Experiment gives CdTe (F-43m) a longitudinal speed of sound of 3.35 km/s (zincblende), a transverse speed of sound of 1.7 km/s (zincblende, 300 K) and a Debye temperature of 163 K (zinc blende, from elastic constants).
Q: What does DFT-r2SCAN give for cadmium telluride?
A: The vL (polycrystal) is 3.233 km/s, the polycrystalline transverse sound velocity is 1.578 km/s and the θD^el is 161.0 K.

Task: estimate the GFN1-xTB (tight binding) result for Sn₄Si₃Ge (#8).
Answer: vL (polycrystal) 4.283 km/s, polycrystalline transverse sound velocity 2.056 km/s and θD^el 228.2 K

Task: estimate the GFN1-xTB (tight binding) result for Ge₇SnSi₂ (#44).
Answer: vL (polycrystal) 5.028 km/s, polycrystalline transverse sound velocity 2.718 km/s and θD^el 311.0 K

Task: estimate the DFT-PBE result for Ru₃Al₂Sc (#164).
Answer: vL (polycrystal) 6.076 km/s, polycrystalline transverse sound velocity 3.183 km/s and θD^el 434.1 K

Q: What does PBEsol+D3(BJ) give for Zn₄SeS₃ (#215)?
A: The vL (polycrystal) is 5.238 km/s, the polycrystalline transverse sound velocity is 2.713 km/s and the θD^el is 333.5 K.

Task: estimate the DFT-PBEsol result for Sn₃SiGe₄ (#215).
Answer: vL (polycrystal) 4.453 km/s, polycrystalline transverse sound velocity 2.582 km/s and θD^el 286.0 K

Experiment gives ZnO (P63mc) a transverse speed of sound of 2835 m/s (ceramic, microwave sintered, extrapolated to zero porosity, ultrasonic velocity). Experiment gives ZnO (wurtzite, P63mc) a Debye temperature of 419.1 K (298 K, from elastic constants, Hill average of single-crystal elastic constants, ultrasonic pulse). Experiment gives ZnO (zincite, P63mc) a longitudinal speed of sound of 6.4 km/s.
Task: estimate the DFT-r2SCAN result for B3 zinc(II) oxide.
Answer: vL (polycrystal) 5.979 km/s, polycrystalline transverse sound velocity 2.677 km/s and θD^el 394.9 K

Task: estimate the PET-OMat-S (machine-learned potential) result for GaIn₄Sb₂As₃ (#8).
Answer: vL (polycrystal) 3.779 km/s, polycrystalline transverse sound velocity 2.107 km/s and θD^el 222.4 K